First-principles data

LAK on r2SCAN geometries predicts that a Zn atom (bonded to 4 O; 3.60 Å from the defect) at an O vacancy (charge +2; the missing O was bonded to 1 In and 3 Zn; nearest metals Zn at 1.9 Å, Zn at 2.3 Å, In at 2.3 Å, Zn at 2.6 Å and Zn at 2.9 Å) in a-In-Zn-O (cation ratio In:Zn = 1:2) (remark: such values missed their lab check; a learned potential made the glass; the sign means little, as η is near 1) has a quadrupole coupling C_Q of ⁶⁷Zn of 22.3 MHz.